amorphous Te$_{80}$Ge$_{13}$Ga$_7$
functional: r2SCAN with HSE06's shift
remark: a learned potential made the glass; this method failed a lab check: Tauc gap, between like materials
calculated E$_{Tauc}$: 0.744 eV

amorphous TiO$_2$-doped ZrO$_2$ (16 mol% TiO$_2$)
functional: r2SCAN with HSE06's shift
remark: a learned potential made the glass
calculated E$_{Tauc}$: 4.327 eV
n(633 nm): 2.227

amorphous Zr72Al28 oxide
functional: r2SCAN with HSE06's shift
remark: a learned potential made the glass
calculated E$_{Tauc}$: 5.205 eV
n(633 nm): 2.079

amorphous Si$_{0.79}$Ca$_{0.15}$Al$_{0.06}$O$_{1.26}$N$_{0.38}$
functional: r2SCAN with HSE06's shift
remark: a learned potential made the glass
calculated E$_{Tauc}$: 5.735 eV
n(633 nm): 1.650

amorphous hafnium magnesium oxynitride (Mg/(Hf+Mg) = 0.19, N/(N+O) = 0.39)
functional: r2SCAN with HSE06's shift
remark: a learned potential made the glass
calculated E$_{Tauc}$: 3.514 eV
n(633 nm): 2.337

amorphous SnO$_2$-Al$_2$O$_3$ (molar ratio 82.4:17.6)
functional: r2SCAN with HSE06's shift
remark: a learned potential made the glass
calculated E$_{Tauc}$: 2.816 eV
n(633 nm): 1.968

amorphous SiO$_2$-Li$_2$O-Al$_2$O$_3$ (molar ratio 68.4:23:8.6)
functional: r2SCAN with HSE06's shift
remark: a learned potential made the glass
calculated E$_{Tauc}$: 6.546 eV
n(633 nm): 1.523

amorphous Bi$_2$O$_3$-Al$_2$O$_3$-Nb$_2$O$_5$ (molar ratio 55:23:22)
functional: r2SCAN with HSE06's shift
remark: a learned potential made the glass
calculated E$_{Tauc}$: 3.588 eV
n(633 nm): 2.212

amorphous Hf58Mg42 oxide
functional: r2SCAN with HSE06's shift
remark: a learned potential made the glass
calculated E$_{Tauc}$: 5.715 eV
n(633 nm): 1.945

amorphous Sb28Ge24Se25Te23
functional: r2SCAN with HSE06's shift
remark: a learned potential made the glass; this method failed a lab check: Tauc gap, between like materials
calculated E$_{Tauc}$: 0.577 eV

amorphous Al$_2$O$_3$-ZrO$_2$ (molar ratio 43.9:56.1)
functional: r2SCAN with HSE06's shift
remark: a learned potential made the glass
calculated E$_{Tauc}$: 5.426 eV
n(633 nm): 1.913

amorphous Te$_{52}$Si$_{21}$Se$_{19}$Ge$_8$
functional: r2SCAN with HSE06's shift
remark: a learned potential made the glass; this method failed a lab check: Tauc gap, between like materials
calculated E$_{Tauc}$: 0.853 eV

amorphous TiO$_2$-doped GeO$_2$ (14 mol% TiO$_2$)
functional: r2SCAN with HSE06's shift
remark: a learned potential made the glass
calculated E$_{Tauc}$: 4.952 eV
n(633 nm): 1.689

amorphous Te$_{31}$Ge$_{27}$S$_{22}$Se$_{20}$
functional: r2SCAN with HSE06's shift
remark: a learned potential made the glass; this method failed a lab check: Tauc gap, between like materials
calculated E$_{Tauc}$: 1.165 eV

amorphous Si56Al30P14 oxide
functional: r2SCAN with HSE06's shift
remark: a learned potential made the glass
calculated E$_{Tauc}$: 7.142 eV
n(633 nm): 1.501

amorphous Si$_{0.59}$Al$_{0.35}$B$_{0.06}$O$_{1.01}$N$_{0.52}$
functional: r2SCAN with HSE06's shift
remark: a learned potential made the glass
calculated E$_{Tauc}$: 5.302 eV
n(633 nm): 1.744

amorphous HfO$_2$-Al$_2$O$_3$-ZrO$_2$ (molar ratio 72:22:6.1)
functional: r2SCAN with HSE06's shift
remark: a learned potential made the glass
calculated E$_{Tauc}$: 5.402 eV
n(633 nm): 1.977

amorphous HfO$_2$-SrO (molar ratio 68:32)
functional: r2SCAN with HSE06's shift
remark: a learned potential made the glass
calculated E$_{Tauc}$: 5.507 eV
n(633 nm): 1.964

amorphous Sb12Ge11Te77
functional: r2SCAN with HSE06's shift
remark: a learned potential made the glass; this method failed a lab check: Tauc gap, between like materials
calculated E$_{Tauc}$: 0.535 eV

amorphous Zr47Y28La18Hf7 oxide
functional: r2SCAN with HSE06's shift
remark: a learned potential made the glass
calculated E$_{Tauc}$: 5.266 eV
n(633 nm): 2.088

amorphous Sb23Si15Se54S8
functional: r2SCAN with HSE06's shift
remark: a learned potential made the glass; this method failed a lab check: Tauc gap, between like materials
calculated E$_{Tauc}$: 1.841 eV

amorphous As22Ge15Se44Te19
functional: r2SCAN with HSE06's shift
remark: a learned potential made the glass; this method failed a lab check: Tauc gap, between like materials
calculated E$_{Tauc}$: 1.236 eV

amorphous Al$_{0.36}$Si$_{0.34}$Y$_{0.3}$O$_{1.41}$N$_{0.17}$
functional: r2SCAN with HSE06's shift
remark: a learned potential made the glass
calculated E$_{Tauc}$: 5.280 eV
n(633 nm): 1.756

amorphous TiO$_2$-PbO-Nb$_2$O$_5$ (molar ratio 70.7:20.7:8.7)
functional: r2SCAN with HSE06's shift
remark: a learned potential made the glass
calculated E$_{Tauc}$: 3.742 eV
n(633 nm): 2.389